O vacancy–NH complex near the amorphous SiO2/amorphous InGaZnO4 interface (model 2), 3.2 angstroms inside the InGaZnO4 (amorphous) from interface 1 by HSE (remark: one site in one model; a metastable level; the glass itself may hold the carrier; the passivant doesn't stay bonded at the defect; includes a wider rearrangement of the stack; this method missed its lab check) -> transition level above valence band of amorphous InGaZnO4 (+1/0) 0.85 eV
interstitial hydrogen near the interface between amorphous HfO2 and the underlying amorphous InGaZnO4, 0.5 Å from interface 1 in a-HfO2, bonded to 1 O for q = +1 and to 1 In + 1 Zn for q = -1 by HISS (remark: one site in one model; one charge is only metastable; the same calculation in HSE06 missed its lab check) -> transition level above valence band of amorphous InGaZnO4 (+1/-1) 4.53 eV
aluminum substituting for gallium near the interface of amorphous Al2O3 on amorphous InGaZnO4, 2.2 angstroms inside the InGaZnO4 (amorphous) from interface 1 by HISS (remark: one site in one model; includes a wider rearrangement of the stack; the same calculation in HSE06 missed its lab check) -> transition level above valence band of amorphous InGaZnO4 (+2/0) 1.90 eV